Computed values

reaction 3/7 Mo5Si3(s) + Si3H8(g) → 15/7 MoSi2(s) + 4 H2(g) | optB88-vdW//rev-vdW-DF2 (remark: not checked against measurements) | ΔE_rxn (electronic) -1.86 eV | reaction Gibbs energy at 200 °C with all gaseous species at partial pressures of 1 bar -3.22 eV | reaction Gibbs energy at 300 °C with all gaseous species at partial pressures of 1 bar -3.46 eV | reaction Gibbs energy at 400 °C with all gaseous species at partial pressures of 1 bar -3.72 eV
a-InGaZnO₄ cooled at a rate of 270 × 10¹² K/s, In atom (bonded to 6 O; 3.85 Å from the defect) at an O vacancy with one H 3.5 Å away (charge -1; as H on metal; the missing O was bonded to 1 In and 3 Zn; the metals nearest to the vacant site are In at 1.6 Å, In at 1.8 Å, Zn at 2.0 Å, Zn at 3.6 Å and In at 3.9 Å) | r²SCAN (remark: not checked against measurements; a learned potential made the glass; metals trap two of the electrons, and in HSE06 such forms are almost never as stable as charge +1; includes a lasting rearrangement of the glass; without the cell's charged background, about 0.2 eV higher per unit of positive charge; with the core hole its sign may differ) | In 1s binding energy shift without final-state effects, relative to the In average in the defect-free film -0.19 eV | initial-state indium 1s core-electron binding energy minus that of the same atom without the defect 0.04 eV
hydroxylated hexagonal La₂O₃(0001) at a coverage of 10.0 OH per nm², reaction O-Ta(NMe2)4* + H2O → O-Ta(NMe2)3(OH)* + HNMe2 (co-reactant's ligand exchange; following O-H* + Ta(NMe2)5 → O-Ta(NMe2)4* + HNMe2; the grafted Ta is bonded to one O of the surface), 1.20 nm² cell | transition-state theory on rev-vdW-DF2//r2SCAN+rVV10 (remark: r2SCAN+rVV10 missed its lab check on barriers; a higher saddle may lie on the way; the barrier may be largely the molecule's release from another site) | log10 of the rate constant in s⁻¹ from the adsorbed state at 300 °C 5.8 | log10 of the rate constant in s⁻¹ from the adsorbed state at 400 °C 6.9
Si(100)-(2×1) with Br-saturated dimers (1 Br on each dimer Si), one impact of a neutral 75 eV Ar atom, incident along the normal, aimed at a point 0.1 Å from the highest Si atom, on a line that passes 0.77 Å from Br 2.1 Å above the top and 0.10 Å from Si at the top, slab at 0 K, depths below the host's highest atom, negative above it | r2SCAN molecular dynamics (remark: the total energy wasn't well conserved; one trajectory, not a mean) | ΔPE at 335.4 fs 33.15 eV | ΔPE at 671.4 fs 24.48 eV
alpha-aluminum oxide (R3̄c, rhombohedral), Mg_Al-Cuᵢ pair, charge -1, spin 1/2, about C3 symmetry, nucleus: Mg with 6 O at 1.91 to 2.20 Å, part of the defect, 2.48 Å from the atom with the most spin | r2SCAN on HSE06 geometries (remark: this charge is never the stable one; the isotropic part lacks core polarization) | ²⁵Mg Fermi contact term a_iso -0.62 MHz | anisotropic ²⁵Mg hyperfine coupling constant b (A∥ = a + 2b) -0.07 MHz
hydroxylated anatase TiO2(001), with 4.7 terminal OH per nm², F atom (bonded to Si; one of 2 alike) of intact adsorbed SiF4, coverage 0.78 per nm² | r2SCAN on r2SCAN+rVV10 geometries (remark: the real surface's full reconstruction is left out) | ground-state Bader charge of F -0.82 e | Bader charge of F with the core hole (hole charge included) 0.01 e | ΔN_Bader of the adsorbate (core-hole state minus ground state, overestimates charge transfer) 0.14 | range of initial-state F 1s core-level shifts among like atoms (max − min) 0.20 eV
reaction SiH3N(CH3)2* → N(CH3)2* + SiH3* on Si-terminated Mo3Si(110) precovered with 3.7 N(CH3)2 per nm², 1.35 nm² cell | harmonic transition-state theory on optB88-vdW//rev-vdW-DF2 (remark: the same calculation in rev-vdW-DF2 missed its lab check on clean surfaces' barriers; the layer rearranges into a higher form than its reference, and a lower one may exist; the search may have missed a lower arrangement of the layer; may be too fast, as any rise to the separated fragments isn't counted) | log10 kf(200 °C) in s⁻¹ -3.5 | log10 kf(300 °C) in s⁻¹ -0.8 | log10 kf(400 °C) in s⁻¹ 1.1
O vacancy near the interface of SiO₂ on the ±c polar faces of 4H-SiC, 5.2 Å into the amorphous SiO2 from interface 1, the Si face, (0001), of 4H-SiC against SiO2, total charge 0, reaction: Si-Si + NH3 → Si-NH2 + H-Si | RPBE (remark: one path at one site in one model; an end point may not be fully relaxed; more than one step, with one saddle converged; not checked against measurements) | reverse energy barrier 2.11 eV
aqueous reaction in which the HO₂⁻ anion oxidizes the silicon–tin bond of the SiGeSn model cluster SiF₃-SnH₃, 3 further explicit waters, etchant at 1 mol/L, multistep oxidation | ωB97M-V/SMD//B3LYP-D4 (remark: this method missed its lab check) | Gibbs energy of the seventh transition state relative to the separated reactants (Sn-O forms, Si-Sn breaks, O-O breaks and 3 H transfers, 25 °C) -19.7 kJ/mol
HfO₂(1̄11) (monoclinic, hydroxylated, terminal OH 2.3/nm², bridging OH 2.3/nm²), band of the O-H stretch of hydrogen-bonded OH bonded to two Hf (2 modes per cell) at the reacting site before the step O-H* + SiH3(NSi2H6) → O-SiH3* + disilazane, 1.3 nm² cell | rev-vdW-DF2 (remark: such values missed their lab check in r2SCAN+rVV10) | intensity-weighted ⟨ν̃_harm⟩ 2947 1/cm
the aqueous cleavage of the Al-P bond of Al(OH)2(H2O)-PH2 (a cluster model of AlP) by OH⁻, 3 further explicit waters, etchant at 1 mol/L, hydrolysis | ωB97M-V/C-PCM//B3LYP-D4 (remark: this method missed its lab check; the metal has fewer neighbors than in many solids, so may react far more easily than its film; the metal may hold too few waters; ωB97M-V's barriers on metals are below measured ones) | Gibbs energy of activation at 25 °C taken as the largest increase from the reactants or any preceding minimum 36.2 kJ/mol | base-10 logarithm of the per-bond Eyring rate in s⁻¹ at 25 °C and an etchant concentration of 1 mol L⁻¹ 6.4
amorphous oxide with a metal composition of In:Ga:Zn = 3:1:1, Ga atom (bonded to 5 O; 3.23 Å from the defect) at an O vacancy with one H 4.0 Å away (charge -1; as H on metal; the missing O was bonded to 2 In and 2 Zn; the metals nearest to the vacant site are Ga at 1.6 Å, In at 1.6 Å, Zn at 2.1 Å, Ga at 3.2 Å and Zn at 3.4 Å) | LAK on r2SCAN geometries (remark: such values missed their lab check; a learned potential made the glass; it may ionize in a larger cell; metals trap two of the electrons, and in HSE06 such forms are almost never as stable as charge +1) | ⁷¹Ga NMR quadrupolar coupling parameter C_Q -15.8 MHz
diffusion of the Si self-interstitial along the Σ11 (113)[1-10] symmetric tilt grain boundary in fluorite CoSi2 | r²SCAN (remark: not checked against measurements; the defect's lowest form includes an antisite, and might come apart) | segregation energy of the defect from the CoSi₂ lattice interior (negative = trapped at the boundary) 0.11 eV
antiparallel-oriented InS bilayer (GaSe-type), AbbA-CbbC, sites lettered from the bottom, anions in capitals | rev-vdW-DF2 (remark: not checked against measurements) | VBM relative to the vacuum level above -6.281 eV | energy of the conduction band bottom with the top-side vacuum level set to zero -5.029 eV
missing oxygen atom in the amorphous Ga₂O₃ network, 180-atom sample no. 6 | HISS + transition-state theory with r2SCAN prefactors (remark: a learned potential made the glass; not checked against measurements; corrected for the glass's own relaxation) | log10(D [cm²/s]) (q = +2, T = 100 °C) -28.1
amorphous oxide of In and Ga in the atomic ratio 1:5, O atom (bonded to 1 In and 3 Ga at 1.82 to 2.28 Å), defect-free, quenched sample 7 | LAK on r2SCAN geometries (remark: such values missed their lab check; a learned potential made the glass; the sign means little, as η is near 1) | C_Q(¹⁷O) -4.08 MHz
interstitial Ru in amorphous ZrSiO₄, charge +3, Fermi level at mid-gap, mean over cells' lowest sites | HSE06 on r2SCAN geometries (remark: not checked against measurements; a learned potential made the glass) | solution energy relative to a free Ru atom -2.98 eV
the aqueous cleavage of the Si-Ge bond of SiH2(GeH3)-GeH3 (a cluster model of SiGe) by OH⁻, 2 further explicit waters, etchant at 1 mol/L, associative path | r2SCAN-D4/SMD//B3LYP-D4 (remark: this method missed its lab check) | Gibbs free energy of the reactant complex relative to the separated reactants at 25 °C 27.0 kJ/mol | relative Gibbs energy of TS1 (Si-O formation, 25 °C, separated reactants taken as zero) 42.2 kJ/mol | relative free energy ΔG of the adduct IM1 at 25 °C (separated reactants taken as zero) 13.1 kJ/mol | Gibbs free energy of TS2 (Si–Ge bond cleavage) relative to the separated reactants at 25 °C 34.8 kJ/mol | G_rel of intermediate 2 after bond scission and attachment of a new group to the center (25 °C, reference: separated reactants) 2.2 kJ/mol | G(TS3, H transfer) − G(isolated reactants) at 25 °C 0.3 kJ/mol
a-HfO₂ on a-Al₂O₃, Al atom (bonded to 4 O at 1.81 to 2.06 Å; 1.7 Å from the defect's centre; at the interface) at an O vacancy (charge -2; 0.5 Å into the amorphous HfO2 from the interface) in a stack | r2SCAN ΔSCF on HSE06 geometries (remark: atoms' shifts narrowly missed their lab check; one small model of the interface; includes a wider rearrangement of the stack; the frozen core made Al's shifts 12% off in test molecules) | Al 2p core-level shift (CLS) referenced to the same atom in the defect-free cell -1.33 eV
bare β-Si3N4(0001), C atom (bonded to 2 H, N and C; C-N 1.52 Å, C-C 1.52 Å; one of 3 alike) of intact adsorbed SiH2(NEt2)2, coverage 0.67 per nm² | r2SCAN on r2SCAN+rVV10 geometries (remark: the surface is metastable, as it has a lower form; partly dissociated, with a bond stretched by over 18%; at best metastable, as a reacted form is lower) | ground-state Bader charge of C 0.25 e | Bader charge of C with the core hole (hole charge included) -0.80 e | ΔN_Bader of the adsorbate (core-hole state minus ground state, overestimates charge transfer) 0.15 | range of initial-state C 1s core-level shifts among like atoms (max − min) 0.21 eV
extra Ni atom in FSG dielectric (SiOF) (7% F), charge 0, mean over cells' lowest sites | r2SCAN+rVV10 on r2SCAN geometries (remark: not checked against measurements; the glass is a bond-switching model) | E_sol vs. bulk Ni 3.44 eV | solution energy relative to a free Ni atom -1.41 eV
amorphous oxide with a metal composition of In:Ga:Zn = 10:1:1, O atom (bonded to 4 In; 3.90 Å from the defect) at interstitial H (charge -1; as a hydroxyl; nearest metals In at 2.4 Å, In at 2.5 Å, In at 2.7 Å, In at 2.9 Å and Ga at 3.2 Å) | LAK on r2SCAN geometries (remark: such values missed their lab check; a learned potential made the glass; it may ionize in a larger cell; metals trap two of the electrons, and in HSE06 such forms are almost never as stable as charge +1; includes a lasting rearrangement of the glass) | C_Q(¹⁷O) -2.06 MHz
cubic rocksalt (B1) AlN with beryllium and tin substituting 4.17% and 4.17% of the cations, respectively, stress-free, one quasi-random Al44Be2Sn2N48 cell | r²SCAN (remark: the same calculation in r2SCAN+rVV10 missed its lab check) | energy difference from the wurtzite phase, E − E_wurtzite 393.6 meV per formula unit
wurtzite aluminum nitride, Ge_Al-Ti_Al pair, charge +1, spin 1/2, about Cs symmetry, nucleus: Al with 4 N at 1.88 to 1.91 Å, 3.02 Å from the atom with the most spin | DD-PBE0 on HSE06 geometries (remark: the isotropic part lacks core polarization) | isotropic hyperfine parameter a for ²⁷Al 21.3 MHz | axial part b of the aluminum-27 hyperfine interaction (A∥ = A_iso + 2b) 0.93 MHz
fivefold site of ScF₃(100), ligand transfer F* + AlCl(CH3)2 → Cl* + AlF(CH3)2, which hands Cl to a top Sc atom (originally bonded to 5 F; already with 1 Cl in place of as many F), 1.62 nm² cell | HSE06-D3(BJ)//r2SCAN+rVV10 (remark: r2SCAN+rVV10 missed its lab check on barriers; a higher saddle may lie on the way; a lower path may exist; other bonds change too; the saddle covers only part of the step; the saddle may be that of another motion) | intrinsic activation energy (relative to the adsorbed reactant) 1.19 eV | transition-state energy vs. reactants at infinite separation -1.03 eV | backward barrier from the adsorbed product state 0.36 eV
SiH₂CH₃ adsorbed on Si-terminated IrSi(011) (axes b < a < c) precovered with 8.9 Cl per nm², 1.57 nm² cell | rev-vdW-DF2 | d(Si_ads–Ir_surf), shortest 2.41 angstrom | minimum Si(ads)-Si(surf) bond distance 2.83 angstrom | d(H_ads–Ir_surf), shortest 1.67 angstrom | largest C-H bond length inside the adsorbate 1.10 angstrom | d_C–Si of the adsorbed species 1.87 angstrom | largest Si-H bond length inside the adsorbate 1.75 angstrom
an adatom of Ni on free-standing monolayer PdS2 (pentagonal) | dielectric-dependent range-separated hybrid r2SCAN | ground-state charge for electron chemical potential at midgap 0.00 e | highest stable charge state 0.00 e | lower limit of the stable charge-state range -1 e
bare iridium (111) substrate, band of the antisymmetric deformation of CH3 bonded to C (4 modes per cell) at the reacting site after the step ZnEt2 → ZnEt* + Et*, 1.0 nm² cell | rev-vdW-DF2 (remark: such values missed their lab check in r2SCAN+rVV10; the product may have lower forms) | intensity-weighted ⟨ν̃_harm⟩ 1415 1/cm
a-Si₂N₂O surface with 1.7 NH₂, 3.4 OH and 3.4 NH per nm², after 6.8 HCl per nm² have adsorbed, removal of one surface atom as NH3(g), 1.18 nm² cell | HSE06//r2SCAN+rVV10 (remark: not checked against measurements; a rebuilt layer, which a real surface needn't reach; an upper bound; one patch of a glass that a learned potential made; the starting surface has a lower form) | minimum removal energy over the sites sampled, any ligands coming from the surface 1.47 eV
ordered Hf₀.₅Zr₀.₅O₂ (Pc, monoclinic), La_Hf-Y_Hf pair, polar orthorhombic phase, Hf and Zr in alternate (001) planes, charge -1, spin 1/2, about C1 symmetry, nucleus: Zr with 7 O at 2.04 to 2.30 Å, 4.04 Å from the atom with the most spin | HSE (remark: this charge is never the stable one; the isotropic part is numerically unsure by about 3 MHz; the isotropic part lacks core polarization) | ⁹¹Zr isotropic hyperfine coupling constant -15.2 MHz
molybdenum disilicide (I4/mmm, tetragonal), Re_Mo center, rich limits set by the pure elements or spontaneous vacancies, ignoring other compounds | PBEsol on r2SCAN geometries (remark: not checked against measurements; may not be converged with the cell's size) | dissolution energy of Re from bulk Re (Mo-rich) 0.36 eV | dissolution energy of Re from bulk Re (Si-rich) -1.45 eV
rhenium (P6₃/mmc, hexagonal), vacancy-mediated migration of K, on Re's site, paired with a vacancy of Re | PBEsol on r2SCAN geometries (remark: not checked against measurements) | 3D migration barrier 2.44 eV | highest saddle-point energy for solute jumps, relative to the most stable solute–vacancy pair 2.44 eV